Computed values

- Ru(0001) on MgWO4(−111) (wolframite structure): r²SCAN+rVV10 with HSE06 band edges Schottky barrier to the conduction band 0.99 eV
- AlN(000$\bar{1}$) covered by Os: r²SCAN with HSE06 band edges (remark: this method failed its lab check) Schottky barrier to the conduction band 2.97 eV, Schottky barrier to the valence band 2.64 eV
- Ga$_2$AsSb(001) covered by EuSi$_2$: r²SCAN with HSE06 band edges (remark: this method failed a lab check: a barrier's change between two contacts on one III–V crystal; this method failed a lab check: a barrier's change between two nitrides or other such compounds on Si or Ge) Schottky barrier to the conduction band -0.11 eV, Schottky barrier to the valence band 0.52 eV
- Rh(001)/corundum-type Al$_2$O$_3$(01$\bar{1}$2): r²SCAN+rVV10 with HSE06 band edges Schottky barrier to the conduction band 4.47 eV
- CoAl on ZnO(0001): r²SCAN with HSE06 band edges (remark: this method failed its lab check) Schottky barrier to the conduction band -1.09 eV, Schottky barrier to the valence band 3.59 eV
- Au(001)/baddeleyite-type ZrO$_2$($\bar{1}$11): r²SCAN+rVV10 with HSE06 band edges Schottky barrier to the conduction band 1.83 eV [experiment: Au on ZrO2: Schottky barrier for electrons = 3.5 eV (ALD film on (100) Si, internal photoemission)]
- ZnSe(001) covered by Pd$_2$Ga: r²SCAN with HSE06 band edges (remark: this method failed its lab check) Schottky barrier to the conduction band 1.31 eV, Schottky barrier to the valence band 0.98 eV
- AlInN$_2$(010) [wurtzite (10-10)] contacted by Sr$_2$Ru$_3$O$_{10}$(100): r²SCAN+rVV10 with HSE06 band edges (remark: this method failed a lab check: a barrier's change between two metals on one substrate) Schottky barrier to the conduction band 1.94 eV, Schottky barrier to the valence band 0.58 eV
- Si(100) contacted by PdGa(100): r²SCAN+rVV10 with HSE06 band edges (remark: this method failed a lab check: a barrier's change between two metals on one substrate) Schottky barrier to the conduction band 0.68 eV, Schottky barrier to the valence band 0.44 eV
- P21/c Co2Al9(101) on P63/mmc WS2(0001): r²SCAN+rVV10 with HSE06 band edges (remark: this method failed a lab check: a barrier's change between two metals on one substrate) Schottky barrier to the conduction band 0.47 eV, Schottky barrier to the valence band 1.04 eV
- Pm-3m PdCu3(100) on P63/mmc GaS(0001): r²SCAN+rVV10 with HSE06 band edges (remark: this method failed a lab check: a barrier's change between two metals on one substrate) Schottky barrier to the conduction band 0.55 eV, Schottky barrier to the valence band 1.73 eV
- P42/mnm MoO2(100) on Fd-3m Ge(100): r²SCAN+rVV10 with HSE06 band edges (remark: this method failed a lab check: a barrier's change between two metals on one substrate) Schottky barrier to the conduction band 0.87 eV, Schottky barrier to the valence band -0.20 eV
- VH2 on β-Ga2O3(010): r²SCAN with HSE06 band edges (remark: this method failed its lab check) Schottky barrier to the conduction band 0.24 eV, Schottky barrier to the valence band 3.94 eV
- trigonal Si$_3$N$_4$(10$\bar{1}$0) contacted by PtSn$_2$(110): r²SCAN+rVV10 with HSE06 band edges (remark: this method failed a lab check: a barrier's change between two metals on one substrate) Schottky barrier to the conduction band 4.45 eV, Schottky barrier to the valence band 1.69 eV
- RuAl(110)/LaScO$_3$(001): r²SCAN+rVV10 with HSE06 band edges Schottky barrier to the conduction band 2.48 eV
- Dy on AlP(001): r²SCAN with HSE06 band edges (remark: this method failed a lab check: a barrier's change between two contacts on one III–V crystal; this method failed a lab check: a barrier's change between two nitrides or other such compounds on Si or Ge; 4f levels left out) Schottky barrier to the conduction band 0.32 eV, Schottky barrier to the valence band 1.94 eV